Simulation summary

## SiC (F-43m), W on Si's site at the Si core of the 90° Shockley partial, Burgers vector 1/6⟨112⟩, line along ⟨110⟩, glide plane (111), core structure: glide set, with the double-period reconstruction, one defect per 12.3 Å of line
r2SCAN results
remark: this method missed its lab check in Si
dislocation binding energy for a Fermi level 0.52 eV above the valence band maximum, positive if attractive: 0.77 eV
dislocation binding energy for a Fermi level 1.72 eV above the valence band maximum, positive if attractive: 1.24 eV